| Compound | System | Functional | Remark | Smallest bond length d(Rh–Rh) [Å] | Longest Rh–Rh bond length [Å] | Surface–adsorbate Rh–C bond length [Å] |
|---|---|---|---|---|---|---|
| bare Rh(111) | surface Rh atom (bonded to 9 Rh, and to C of the adsorbate; 0.1 Å above the adsorbate-free surface's top heavy atom; one of 2 alike) beside reacted CH2 (split into CH (on Rh) and H (on Rh)), coverage 1.01 per nm² | r2SCAN+rVV10 | other products may be lower | 2.62 | 2.78 | 1.96 |